First-principles data

Crystal, System, Theory, Remark, Number of free charge carriers in the host bands per impurity atom
P63mc ZnO containing 2.6×10²¹ cm⁻³ of S_O substitutional defects (6.25% of O sites), "periodic array of neutral dopants, at the undoped r2SCAN lattice, no spin-orbit coupling", r2SCAN, not checked against measurements, 0.00
SiGe (F-43m) with N on 1.56% of the Ge sites (3.7×10²⁰ cm⁻³), "ordered alloy, periodic array of neutral dopants, at the undoped r2SCAN lattice, site symmetry 3m, no spin-orbit coupling", TASK on r2SCAN geometries, not checked against measurements; one dopant per cell can't show mixed charge states, 0.00
P42/mnm SnO2 with [Hf_Sn] = 1.7×10²¹ cm⁻³ (6.25% of Sn sites), "periodic array of neutral dopants, at the undoped r2SCAN lattice, no spin-orbit coupling", LAK on r2SCAN geometries, not checked against measurements, 0.00
heavily selenium-doped β-Ga2O3 (C2/m) with dopants occupying 2.78% of the oxygen sites (1.6×10²¹ atoms/cm³), "periodic array of neutral dopants, site beside 3 Ga (1 of them tetrahedral), at the undoped r2SCAN lattice, no spin-orbit coupling", TASK on r2SCAN geometries, not checked against measurements, 0.00
P63mc ZnO containing 2.6×10²¹ cm⁻³ of Se_O substitutional defects (6.25% of O sites), "periodic array of neutral dopants, at the undoped r2SCAN lattice, no spin-orbit coupling", TASK on r2SCAN geometries, not checked against measurements, 0.00
"Y-substituted InAs (F-43m, In-site dopant fraction 6.25%, dopant concentration 1.1×10²¹ cm⁻³)", "periodic array of neutral dopants, at the undoped r2SCAN+rVV10 lattice, no spin-orbit coupling", r2SCAN, not checked against measurements, 0.00
"hexagonal SiC (4H, P6₃mc) with 1.0×10²¹ Ge atoms/cm³ occupying 2.08% of the Si positions", "periodic array of neutral dopants, site beside 4 C (hexagonal), at the undoped r2SCAN lattice, site symmetry 3m, no spin-orbit coupling", LAK on r2SCAN geometries, "not checked against measurements; another form is close in energy, and other methods may prefer it", 0.00
c-Si (Fd-3m) at a substitutional C doping level of 3.9×10²⁰ cm⁻³ (atomic fraction 0.781%), "periodic array of neutral dopants, at the undoped r2SCAN lattice, no spin-orbit coupling", LAK on r2SCAN geometries, not checked against measurements, 0.00
SiGe (F-43m) with C on 0.926% of the Si sites (2.2×10²⁰ cm⁻³), "ordered alloy, periodic array of neutral dopants, at the undoped r2SCAN lattice, no spin-orbit coupling", LAK on r2SCAN geometries, not checked against measurements, 0.00
InGaZnO4 (R3m) with Tl on 11.1% of the In sites (1.4×10²¹ cm⁻³), "crystal with Ga and Zn in separate layers, periodic array of neutral dopants, at the undoped r2SCAN lattice, no spin-orbit coupling", LAK on r2SCAN geometries, not checked against measurements, 0.00
"Si3Ge:Sn (P-4m2, [Sn] = 1.9×10²⁰ cm⁻³, 1.56% of Ge sites)", "ordered alloy, periodic array of neutral dopants, at the undoped r2SCAN lattice, no spin-orbit coupling", TASK on r2SCAN geometries, not checked against measurements, 0.00
"4H-SiC:Ge (P63mc, 0.781% of C sites, [Ge] = 3.8×10²⁰ cm⁻³)", "periodic array of neutral dopants, site beside 4 Si (quasi-cubic), at the undoped r2SCAN lattice, site symmetry 3m, no spin-orbit coupling", LAK on r2SCAN geometries, "not checked against measurements; another form is close in energy, and other methods may prefer it", 0.00